Computed values

Task: estimate the DFT (r2SCAN) result for Sc2ZrIr in Cmcm.
Answer: magnitude of e²qQ/h at the Zr site 36.4 MHz and position of the highest-frequency peak in the zirconium NQR spectrum 9.67 MHz

Q: What does r²SCAN shifted to the HSE06 gap give for SrBiIn2O6 in R3?
A: The refractive index at 589 nm (E ⊥ c) is 2.44 and the refractive index for 589 nm light polarised parallel to the c-axis is 2.23.